Calculated properties

With DFT (PBEsol), we obtain for ordered HgGe0.5Si0.5Sb2 (I-4, No. 82) a calculated band gap of 0.00 eV. With HSE06 hybrid DFT, we obtain for CsKTlTaSe4 (I222, No. 23) a calculated band gap of 3.11 eV.